α-Ga2O3:F (R-3c) with 1.04% of O replaced by F (6.5 × 10^20 cm^-3), periodic array of neutral dopants, at the undoped r2SCAN lattice, no spin-orbit coupling by TASK on r2SCAN geometries (remark: not checked against measurements) -> electron–dopant scattering potential (rms matrix element × cell volume) for states 0.59 Å⁻¹ apart and 1.04 eV from the band edge 42 eV Å³
amorphous ternary oxide containing indium and gallium in a mole ratio of 1 to 2, Ga atom (bonded to 5 O; 3.48 Å from the defect) at an O vacancy holding one H (charge -1; as H on metal; the missing O was bonded to 1 In and 3 Ga; nearest metals Ga at 1.7 Å, Ga at 1.9 Å, Ga at 2.2 Å, In at 2.5 Å and Ga at 3.4 Å) by HSE06 on r2SCAN geometries (remark: such values missed their lab check; a learned potential made the glass; it may ionize in a larger cell; metals trap two of the electrons, and in HSE06 such forms are almost never as stable as charge +1) -> quadrupole interaction constant C_Q of the ⁷¹Ga nucleus 20.3 MHz
Mo(CH2CHCHCH2)(CH2CHCCH2)* on O-precovered Mo(110), 8.0 O nm⁻², 1.12 nm² cell by RPBE//rev-vdW-DF2 (remark: the same calculation in rev-vdW-DF2 missed its lab check on clean surfaces; the layer rearranges into a higher form than its reference, and a lower one may exist; it binds differently on the clean surface) -> E_ads − E_ads(clean surface), positive if weaker 2.16 eV
bixbyite Y2O3, Zr atom occupying an Y lattice site complexed with a Ge atom occupying an Y lattice site, charge +1, spin 1/2, on the Y site with 6 O at a mean 2.28 Å and the Y site with 6 O at a mean 2.28 Å, about C1 symmetry, nucleus: O with 3 Y at 2.23 to 2.26 Å and 1 Ge at 2.46 Å, 2.46 Å from the atom with the most spin by HSE06 hybrid DFT (remark: this charge is never the stable one) -> p-orbital spin population in the atom's PAW sphere 0.072 electrons
quartz (SiO2) (P3_221, No. 154), H interstitial complexed with a N atom occupying an O lattice site, net spin 1 μB at charge +1 and 0 μB at charge 0 by r2SCAN meta-GGA (remark: this method missed its lab check) -> (+/0) thermodynamic transition level above the valence band edge 0.47 eV, (+/0) thermodynamic transition level below the conduction band edge 6.14 eV
hydrogen-terminated silicon (110) with one Si-H bond per top-layer atom, etch step (*Si)(*SiH)2Si• + XeF2(g) → (*Si)(*SiH)2SiF + XeF(g) (the dangling bond taking F from XeF2), 1.25 nm² cell by transition-state theory on HSE06-D3(BJ)//r2SCAN+rVV10 (remark: this method missed its lab check on barriers; a barrierless path may exist; semilocal DFT tends to lower or remove radicals' barriers) -> log10 of the reaction rate per free site in s⁻¹ from the gas phase at 1 Torr and 250 °C 4.5, log10 of the reaction rate per free site in s⁻¹ from the gas phase at 1 Torr and 600 °C 4.0, log10 k (k in s⁻¹, reaction from the adsorbed state, 25 °C) 11.1, log10 k (k in s⁻¹, reaction from the adsorbed state, 250 °C) 11.8, log10 k (k in s⁻¹, reaction from the adsorbed state, 600 °C) 12.2
monoclinic HfO2 (P21/c), In on Hf's site next to interstitial H, net spin 1 μB at charge -1 and 0 μB at charge -2, in a metastable form at charge -2 by DD-r2SCAN (remark: one charge is never the lowest (negative U); a lower electronic state was found; the pair isn't bound at some charges; such values missed their lab check) -> E_opt (vertical), electron photoionization to the conduction band from charge -2 1.11 eV
AlN (P6_3mc, No. 186), ordered alloy with B on 1 of 8 Al sites, wurtzite structure, neutral Al7BN8 cell of symmetry P3m1, in shear on (10-10) along [-12-10], other stresses relaxed by r2SCAN meta-GGA (remark: the structure may change to another form before the highest stress) -> strain normal to the shear plane at 16.5% shear strain 2.6 %, strain normal to the shear plane at 20% shear strain 3.4 %, strain normal to the shear plane at 23.5% shear strain 4.2 %